DFT results

r2SCAN on r2SCAN+rVV10 geometries gives a Si atom (bonded to 2 Cl, and to O of the surface) of intact adsorbed SiCl2 on amorphous SiO2 with a surface OH density of 4.1 nm⁻² (adsorbate coverage of 0.69 per nm²) (remark: one small patch, and a learned potential made the glass; the surface is metastable, as it has a lower form; at best metastable, as a reacted form is lower) a Q_Bader of Si (ground state) of 1.55 e, a Bader charge of Si with the core hole (hole charge included) of 1.53 e and a gain in QTAIM electron population of the adsorbate due to the core hole (exaggerates the charge transfer) of 0.26.